Simulation summary

Within r2SCAN meta-GGA, TiAuIn in P63/mmc is found to have a density of states at the Fermi level with spin-orbit coupling of 0.42 per eV per atom. Within r2SCAN+rVV10, C<sub>16</sub>H<sub>15</sub>NO in P1 is found to have a mean atoms-in-molecules (AIM) charge on C of 0.11 e, a mean atoms-in-molecules (AIM) charge on H of 0.05 e, a mean atoms-in-molecules (AIM) charge on O of -1.25 e and a mean atoms-in-molecules (AIM) charge on N of -1.29 e. KPbCeCl<sub>6</sub> in P-31c was studied in r2SCAN+U shifted to the HSE06 gap, where its long-wavelength index of refraction equals 1.63, its high-frequency dielectric constant equals 2.66, its refractive index at 589 nm equals 1.65, its long-wavelength refractive-index anisotropy equals 0.040, its birefringence value (Δn) at λ = 589 nm equals 0.043 and its Abbe number V<sub>d</sub> equals 49. Within r2SCAN+rVV10, HgTaS<sub>2</sub> in R-3m is found to have an avg. Bader vol. (Hg) of 28.9 Å^3, an avg. Bader vol. (Ta) of 12.1 Å^3 and an avg. Bader vol. (S) of 22.3 Å^3. Mn<sub>5</sub>As in Cmmm was studied in r2SCAN meta-GGA, where its C<sub>abs</sub>/V of a small sphere in water (400–700 nm) equals 14 μm²/μm³ and its C<sub>abs</sub>/V of a small sphere in water (700–1350 nm) equals 5.5 μm²/μm³. Within r2SCAN+rVV10, C3H8NO5P in P21/c is found to have a main component V<sub>zz</sub> of the EFG tensor at P of 3.42 ×10²¹ V/m², a η<sub>Q</sub>(P) of 0.60, a main component V<sub>zz</sub> of the EFG tensor at N of 3.28 ×10²¹ V/m², a η<sub>Q</sub>(N) of 0.89, a modulus of the nitrogen nuclear quadrupole coupling e²Qq/h of 1.62 MHz and a max. NQR freq. (N) of 1.58 MHz. Within r2SCAN meta-GGA, Au12In5Ga2 in C2/m is found to have a free-carrier plasma frequency of 4.62 eV, an RMS Fermi velocity of 7.80 ×10⁵ m/s, a ρλ of 19.3 ×10⁻¹⁶ Ω m², a smallest intraband plasma frequency of 4.18 eV, a max. plasma freq. of 5.18 eV and a resistivity × MFP along the best axis of 16.2 ×10⁻¹⁶ Ω m². Within r2SCAN meta-GGA, O6RbVW in #149 is found to have a mean atoms-in-molecules (AIM) charge on Rb of 0.92 e, a mean atoms-in-molecules (AIM) charge on V of 2.36 e, a mean atoms-in-molecules (AIM) charge on W of 3.12 e and a mean atoms-in-molecules (AIM) charge on O of -1.07 e. Within r2SCAN+rVV10, AgPtSe<sub>4</sub> in Imma is found to have an Ag 4d orbital occupancy per atom of 9.7, an occupied Ag 4d band centre relative to E<sub>F</sub> of -4.00 eV, a Pt 5d orbital occupancy per atom of 8.4, an occupied Pt 5d band centre relative to E<sub>F</sub> of -4.14 eV, a Se 4p orbital occupancy per atom of 4.3 and an occupied Se 4p band centre relative to E<sub>F</sub> of -3.24 eV. Cd2OS in Cm was studied in r2SCAN meta-GGA, where its mean atoms-in-molecules (AIM) charge on Cd equals 1.07 e, its mean atoms-in-molecules (AIM) charge on O equals -1.20 e and its mean atoms-in-molecules (AIM) charge on S equals -0.95 e. SrAgSbSe<sub>3</sub> in P2<sub>1</sub>/m was studied in HSE06 hybrid DFT, where its theoretical VBM–CBM gap equals 1.3 eV. Ca<sub>3</sub>Au<sub>2</sub>Zn in P4/mmm was studied in r2SCAN meta-GGA, where its CIE L* equals 76, its CIE a* equals 16, its colour coordinate b* equals 13 and its CIELAB chroma equals 21.